Relaxed structures from a DFT study of acetic acid adsorbed on fluorinated hexagonal La2O3(0001), with 15.0 F per nm²

They can include metastable forms and reference structures, such as a clean host or a free molecule. Learned potentials proposed many of the starting structures, and made any amorphous part.

A slab (C2F18H4La36O47), relaxed in r2SCAN+rVV10 with the first 45 atoms held:
107
Lattice="11.7859 0 0 -5.893 10.2069 0 0 0 32" pbc="T T F"
O 1.963 1.134 5
O 5.891 1.134 5
O 9.82 1.134 5
O -0.001 4.536 5
O 3.927 4.536 5
O 7.856 4.536 5
O -1.966 7.938 5
O 1.963 7.938 5
O 5.891 7.938 5
La -0.001 2.267 5.603
La 3.928 2.267 5.603
La 7.856 2.267 5.603
La -1.965 5.67 5.603
La 1.963 5.67 5.603
La 5.892 5.67 5.603
La -3.93 9.072 5.603
La -0.001 9.072 5.603
La 3.928 9.072 5.603
O 3.926 0 7.106
O 7.855 0 7.106
O 11.784 0 7.106
O 1.962 3.402 7.106
O 5.891 3.402 7.106
O 9.82 3.402 7.106
O -0.002 6.805 7.106
O 3.926 6.805 7.106
O 7.855 6.805 7.106
La 1.96 1.131 8.585
La 5.888 1.131 8.585
La 9.817 1.131 8.585
La -0.005 4.533 8.585
La 3.924 4.533 8.585
La 7.853 4.533 8.585
La -1.969 7.936 8.585
La 1.96 7.936 8.585
La 5.888 7.936 8.585
O -0.004 2.265 9.241
O 3.924 2.265 9.241
O 7.853 2.265 9.241
O -1.968 5.668 9.241
O 1.96 5.668 9.241
O 5.889 5.668 9.241
O -3.933 9.07 9.241
O -0.004 9.07 9.241
O 3.924 9.07 9.241
O 2.007 1.104 10.954
O -2.033 7.895 10.979
O 5.874 7.995 10.974
O 9.702 1.04 11.113
O 5.891 1.279 11.118
O 3.966 4.526 11.143
O 7.94 4.478 11.146
O -0.012 4.57 11.118
O 1.981 7.908 11.134
La 0.021 2.177 11.745
La 3.817 2.26 11.668
La 7.881 2.25 11.745
La -1.914 5.735 11.725
La 5.97 5.787 11.718
La 3.938 8.983 11.693
La -3.933 9.089 11.726
La -0.099 9.098 11.743
La 1.971 5.635 11.75
O 1.741 3.015 13.172
O -0.302 7.211 13.221
O 4.464 6.737 13.26
O 0.3 0.009 13.391
O -4.072 7.252 13.387
O -2.139 10.004 13.374
O -1.315 2.871 13.524
O 1.162 9.95 13.531
F 6.202 4.366 13.678
F 4.317 2.546 14.065
F -2.159 5.36 14.249
O 1.945 5.707 14.15
F 3.653 9.216 14.154
F 7.832 2.411 14.324
La -2.081 7.824 14.741
La 2.172 1.201 14.753
La 0.154 4.302 14.819
La 1.606 7.904 14.845
La 5.829 8.144 14.771
La 3.996 4.924 14.918
La 5.918 1.01 15.127
La 9.949 1.225 15.103
La 7.794 4.531 15.629
F -3.916 9.141 15.639
F 0.239 2.1 15.845
F 2.333 3.584 15.916
F 5.963 6.011 15.922
F -0.133 6.403 15.923
F -0.277 8.994 15.891
F 3.562 7.077 15.972
F 5.866 3.26 16.133
F 7.96 0.37 16.195
F 3.897 0.906 16.281
F 9.747 3.385 16.253
F 5.184 9.786 16.306
F -3.15 6.579 16.51
O 7.689 4.367 18.139
H -3.23 6.501 18.088
C 7.981 5.039 19.127
O -3.328 6.258 19.051
H 7.137 3.698 20.54
C 7.847 4.519 20.517
H 8.824 4.145 20.832
H 7.56 5.314 21.201

A slab (C2F18H4La36O47), relaxed in r2SCAN+rVV10 with the first 45 atoms held:
107
Lattice="11.7859 0 0 -5.893 10.2069 0 0 0 32" pbc="T T F"
O 1.963 1.134 5
O 5.891 1.134 5
O 9.82 1.134 5
O -0.001 4.536 5
O 3.927 4.536 5
O 7.856 4.536 5
O -1.966 7.938 5
O 1.963 7.938 5
O 5.891 7.938 5
La -0.001 2.267 5.603
La 3.928 2.267 5.603
La 7.856 2.267 5.603
La -1.965 5.67 5.603
La 1.963 5.67 5.603
La 5.892 5.67 5.603
La -3.93 9.072 5.603
La -0.001 9.072 5.603
La 3.928 9.072 5.603
O 3.926 0 7.106
O 7.855 0 7.106
O 11.784 0 7.106
O 1.962 3.402 7.106
O 5.891 3.402 7.106
O 9.82 3.402 7.106
O -0.002 6.805 7.106
O 3.926 6.805 7.106
O 7.855 6.805 7.106
La 1.96 1.131 8.585
La 5.888 1.131 8.585
La 9.817 1.131 8.585
La -0.005 4.533 8.585
La 3.924 4.533 8.585
La 7.853 4.533 8.585
La -1.969 7.936 8.585
La 1.96 7.936 8.585
La 5.888 7.936 8.585
O -0.004 2.265 9.241
O 3.924 2.265 9.241
O 7.853 2.265 9.241
O -1.968 5.668 9.241
O 1.96 5.668 9.241
O 5.889 5.668 9.241
O -3.933 9.07 9.241
O -0.004 9.07 9.241
O 3.924 9.07 9.241
O 2.007 1.103 10.954
O -2.033 7.894 10.979
O 5.874 7.995 10.974
O 9.702 1.04 11.113
O 5.891 1.279 11.118
O 3.966 4.526 11.143
O 7.94 4.478 11.146
O -0.012 4.57 11.118
O 1.981 7.908 11.134
La 0.021 2.177 11.745
La 7.881 2.25 11.745
La 3.817 2.26 11.667
La -1.914 5.734 11.725
La 5.97 5.787 11.718
La 3.938 8.983 11.693
La -3.933 9.089 11.726
La -0.099 9.098 11.743
La 1.97 5.635 11.75
O 1.741 3.015 13.172
O -0.303 7.21 13.221
O 4.464 6.736 13.26
O 0.3 0.009 13.391
O -4.071 7.251 13.387
O -2.139 10.004 13.374
O -1.315 2.87 13.524
O 1.162 9.95 13.531
F 6.202 4.364 13.676
F 4.317 2.545 14.064
F -2.158 5.359 14.248
O 1.945 5.707 14.15
F 3.654 9.216 14.154
F 7.833 2.409 14.324
La -2.081 7.823 14.741
La 2.172 1.2 14.753
La 0.154 4.301 14.819
La 1.606 7.904 14.846
La 5.829 8.143 14.771
La 3.996 4.924 14.918
La 5.918 1.009 15.127
La 9.949 1.224 15.103
La 7.794 4.53 15.627
F -3.916 9.14 15.64
F 0.239 2.099 15.845
F 2.333 3.584 15.915
F 5.964 6.01 15.922
F -0.133 6.403 15.923
F -0.277 8.993 15.891
F 3.562 7.076 15.972
F 5.866 3.259 16.132
F 7.96 0.365 16.193
F 3.897 0.906 16.281
F 9.747 3.384 16.252
F 5.183 9.785 16.306
F -3.148 6.577 16.512
O 7.688 4.364 18.136
H -3.235 6.501 18.089
C 7.975 5.038 19.125
O -3.337 6.258 19.051
H 7.096 3.719 20.538
C 7.834 4.515 20.514
H 8.799 4.103 20.818
H 7.58 5.315 21.205

A slab (C2F18H4La36O47), relaxed in r2SCAN+rVV10 with the first 45 atoms held:
107
Lattice="11.7859 0 0 -5.893 10.2069 0 0 0 32" pbc="T T F"
O 1.963 1.134 5
O 5.891 1.134 5
O 9.82 1.134 5
O -0.001 4.536 5
O 3.927 4.536 5
O 7.856 4.536 5
O -1.966 7.938 5
O 1.963 7.938 5
O 5.891 7.938 5
La -0.001 2.267 5.603
La 3.928 2.267 5.603
La 7.856 2.267 5.603
La -1.965 5.67 5.603
La 1.963 5.67 5.603
La 5.892 5.67 5.603
La -3.93 9.072 5.603
La -0.001 9.072 5.603
La 3.928 9.072 5.603
O 3.926 0 7.106
O 7.855 0 7.106
O 11.784 0 7.106
O 1.962 3.402 7.106
O 5.891 3.402 7.106
O 9.82 3.402 7.106
O -0.002 6.805 7.106
O 3.926 6.805 7.106
O 7.855 6.805 7.106
La 1.96 1.131 8.585
La 5.888 1.131 8.585
La 9.817 1.131 8.585
La -0.005 4.533 8.585
La 3.924 4.533 8.585
La 7.853 4.533 8.585
La -1.969 7.936 8.585
La 1.96 7.936 8.585
La 5.888 7.936 8.585
O -0.004 2.265 9.241
O 3.924 2.265 9.241
O 7.853 2.265 9.241
O -1.968 5.668 9.241
O 1.96 5.668 9.241
O 5.889 5.668 9.241
O -3.933 9.07 9.241
O -0.004 9.07 9.241
O 3.924 9.07 9.241
O 2.006 1.104 10.954
O -2.033 7.895 10.979
O 5.874 7.995 10.974
O 9.702 1.04 11.113
O 5.891 1.279 11.118
O 3.967 4.526 11.144
O 7.94 4.478 11.146
O -0.012 4.57 11.118
O 1.981 7.908 11.134
La 0.021 2.178 11.745
La 7.881 2.25 11.745
La 3.817 2.26 11.667
La -1.914 5.735 11.726
La 5.97 5.787 11.719
La 3.938 8.983 11.693
La -3.933 9.09 11.725
La -0.099 9.098 11.743
La 1.97 5.634 11.75
O 1.741 3.016 13.172
O -0.303 7.21 13.221
O 4.465 6.736 13.261
O 0.3 0.01 13.391
O -4.071 7.254 13.386
O -2.138 10.006 13.374
O -1.315 2.872 13.525
O 1.163 9.95 13.529
F 6.205 4.37 13.681
F 4.318 2.549 14.063
O 1.945 5.708 14.15
F 3.654 9.215 14.154
F 7.832 2.41 14.324
F -2.159 5.36 14.252
La -2.082 7.825 14.74
La 2.171 1.202 14.753
La 0.153 4.303 14.82
La 1.605 7.906 14.846
La 5.83 8.144 14.771
La 3.996 4.926 14.918
La 5.917 1.01 15.125
La 9.948 1.224 15.103
La 7.793 4.531 15.633
F -3.917 9.143 15.639
F 0.238 2.102 15.845
F 2.332 3.585 15.915
F 5.961 6.011 15.927
F -0.133 6.404 15.923
F -0.278 8.995 15.89
F 3.56 7.077 15.973
F 5.866 3.257 16.133
F 7.959 0.363 16.191
F 3.897 0.908 16.28
F 9.739 3.379 16.258
F 5.184 9.785 16.306
F -3.162 6.588 16.506
O 7.644 4.408 18.143
H -3.398 6.588 18.068
O -3.587 6.386 19.027
C 7.788 5.144 19.118
H 6.838 3.85 20.507
C 7.536 4.681 20.513
H 8.485 4.335 20.93
H 7.178 5.499 21.134

A slab (C2F18H4La36O47), relaxed in r2SCAN+rVV10 with the first 45 atoms held:
107
Lattice="11.7859 0 0 -5.893 10.2069 0 0 0 32" pbc="T T F"
O 1.963 1.134 5
O 5.891 1.134 5
O 9.82 1.134 5
O -0.001 4.536 5
O 3.927 4.536 5
O 7.856 4.536 5
O -1.966 7.938 5
O 1.963 7.938 5
O 5.891 7.938 5
La -0.001 2.267 5.603
La 3.928 2.267 5.603
La 7.856 2.267 5.603
La -1.965 5.67 5.603
La 1.963 5.67 5.603
La 5.892 5.67 5.603
La -3.93 9.072 5.603
La -0.001 9.072 5.603
La 3.928 9.072 5.603
O 3.926 0 7.106
O 7.855 0 7.106
O 11.784 0 7.106
O 1.962 3.402 7.106
O 5.891 3.402 7.106
O 9.82 3.402 7.106
O -0.002 6.805 7.106
O 3.926 6.805 7.106
O 7.855 6.805 7.106
La 1.96 1.131 8.585
La 5.888 1.131 8.585
La 9.817 1.131 8.585
La -0.005 4.533 8.585
La 3.924 4.533 8.585
La 7.853 4.533 8.585
La -1.969 7.936 8.585
La 1.96 7.936 8.585
La 5.888 7.936 8.585
O -0.004 2.265 9.241
O 3.924 2.265 9.241
O 7.853 2.265 9.241
O -1.968 5.668 9.241
O 1.96 5.668 9.241
O 5.889 5.668 9.241
O -3.933 9.07 9.241
O -0.004 9.07 9.241
O 3.924 9.07 9.241
O 2.005 1.105 10.954
O -2.033 7.894 10.978
O 5.874 7.995 10.974
O 9.702 1.04 11.114
O 5.891 1.28 11.118
O 3.966 4.527 11.145
O 7.94 4.478 11.146
O -0.013 4.569 11.118
O 1.982 7.908 11.133
La 0.02 2.178 11.746
La 7.881 2.249 11.745
La 3.816 2.261 11.666
La -1.914 5.735 11.726
La 5.971 5.788 11.718
La 3.938 8.983 11.694
La -3.932 9.09 11.725
La -0.098 9.098 11.741
La 1.968 5.635 11.75
O 1.741 3.017 13.173
O -0.299 7.209 13.217
O 4.469 6.738 13.264
O 0.304 0.009 13.391
O -4.069 7.253 13.383
O -2.134 10.007 13.374
O -1.312 2.873 13.53
O 1.168 9.952 13.523
F 6.21 4.374 13.683
F 4.319 2.551 14.06
O 1.948 5.708 14.15
F 3.659 9.215 14.155
F 7.834 2.409 14.322
F -2.154 5.361 14.255
La -2.077 7.827 14.738
La 2.173 1.204 14.754
La 0.158 4.305 14.82
La 1.61 7.908 14.845
La 5.835 8.143 14.771
La 4 4.927 14.918
La 5.918 1.011 15.118
La 9.951 1.224 15.106
La 7.797 4.531 15.632
F -3.913 9.146 15.639
F 0.239 2.105 15.847
F 2.336 3.587 15.916
F 5.96 6.011 15.936
F -0.13 6.408 15.919
F -0.276 8.996 15.886
F 3.561 7.077 15.976
F 5.867 3.255 16.127
F 7.959 0.355 16.185
F 3.901 0.911 16.278
F 9.727 3.371 16.268
F 5.189 9.785 16.305
F -3.179 6.599 16.491
H -3.654 6.702 18.005
O 7.555 4.473 18.14
O 7.797 6.552 18.931
C 7.461 5.29 19.054
C 6.935 4.931 20.402
H 6.813 3.856 20.484
H 5.969 5.422 20.537
H 7.599 5.309 21.179
